Computed values

Q: What does DFT (r2SCAN) give for MgZnSc6Ti8N16 in Pmm2?
A: The net magnetic moment μ is 0.0 μ_B/atom.

Task: estimate the hybrid DFT (HSE06) result for ZnPt2O5 in Pmn21.
Answer: net magnetic moment μ 0.0 μ_B/atom

Task: estimate the r²SCAN+rVV10 result for CdAl22SiSb24 in P-42m.
Answer: net magnetic moment μ 0.0 μ_B/atom

Q: What does DFT (r2SCAN) give for Cu4B9Se9 in P-1?
A: The net magnetic moment μ is 0.0 μ_B/atom.

Task: estimate the DFT (r2SCAN) result for Sc3TiRh4SbTe3 in P-42m.
Answer: net magnetic moment μ 0.0 μ_B/atom

Q: What does DFT (r2SCAN) give for ThPt2B2C in I4/mmm?
A: The net magnetic moment μ is 0.0 μ_B/atom.

Task: estimate the r²SCAN+rVV10 result for KReO4 in I41/a.
Answer: net magnetic moment μ 0.0 μ_B/atom

Q: What does r²SCAN+U give for ilmenite-type manganese metastannate?
A: The net magnetic moment μ is 0.0 μ_B/atom.

Q: What does DFT (r2SCAN) give for ZnAl2SiAs4 in I-42m?
A: The net magnetic moment μ is 0.0 μ_B/atom.

Q: What does DFT (r2SCAN) give for MnSnN2 in Pna21?
A: The net magnetic moment μ is 0.0 μ_B/atom.

Task: estimate the DFT (r2SCAN) result for kolymite (Cu7Hg6).
Answer: net magnetic moment μ 0.0 μ_B/atom

Q: What does r²SCAN+U give for Hf3V4O16 in I-42d?
A: The net magnetic moment μ is 0.0 μ_B/atom.